| compound | space group | system | functional | remark | result |
|---|---|---|---|---|---|
| monoclinic hafnium dioxide | - | interstitial Cu atom neighboring La incorporated on the Hf sublattice (Cu_i–La_Hf), +1 charge state, S = 1/2, symmetry close to C1 | hybrid DFT (HSE06) | - | total spin population on the Cu atoms 0.63 electrons; total spin population on the Hf atoms -0.01 electrons; total spin population on the La atoms 0.00 electrons; total spin population on the O atoms 0.38 electrons |
| alpha-quartz SiO2 | P3221 | Ga on Si's site next to interstitial Cu, charge -1, spin 1/2, about C1 symmetry | hybrid DFT (HSE06) | this charge is never the stable one | total spin population on the Cu atoms 0.35 electrons; total spin population on the Ga atoms 0.00 electrons; total spin population on the O atoms 0.43 electrons; total spin population on the Si atoms 0.22 electrons |
| wurtzite zinc(II) oxide | - | Li incorporated on the Zn sublattice neighboring Cu incorporated on the Zn sublattice (Li_Zn–Cu_Zn), Q = -1, S = 1/2, point group ~Cs | hybrid DFT (HSE06) | - | total spin population on the Cu atoms 0.80 electrons; total spin population on the Li atoms 0.00 electrons; total spin population on the O atoms 0.20 electrons; total spin population on the Zn atoms 0.01 electrons |